r2SCAN meta-GGA run on O-for-N substitution at a threefold N bonded to two Si and one Ga, close to the interface between Si₃N₄ and the polar faces of Al₀.₂₅Ga₀.₇₅N, 1.4 Å into amorphous Si₃N₄ from interface 1 (metal-polar Al₀.₂₅Ga₀.₇₅N(0001)/Si₃N₄) (remark: one site in one model; one charge is only metastable; the glass itself may hold the carrier; the defect moves or rebonds away from this site; the carrier is trapped on other atoms nearby; the same calculation in HSE06 missed its lab check) finished: energy of the +1/0 transition level relative to the valence-band edge of Al₀.₂₅Ga₀.₇₅N = 0.63 eV
HSE06 hybrid DFT run on Al vacancy near the SiO₂/polar-Al₀.₂₅Ga₀.₇₅N interfaces, Al₀.₂₅Ga₀.₇₅N side of interface 2, the N-face (0001̄) of Al₀.₂₅Ga₀.₇₅N facing SiO₂, 3.9 Å in, 4 N neighbours (remark: one site in one model; not converged with the cell's size; this method missed its lab check) finished: energy of the 0/-2 transition level relative to the valence-band edge of Al₀.₂₅Ga₀.₇₅N = 1.68 eV, trap level (0/-2) below E_C of Al₀.₂₅Ga₀.₇₅N = 2.04 eV, trap energy E_T − E_V for the 0/-2 transition, with respect to the a-SiO₂ valence band = 2.61 eV, CTL (0/-2) depth below the a-SiO₂ CBM = 4.86 eV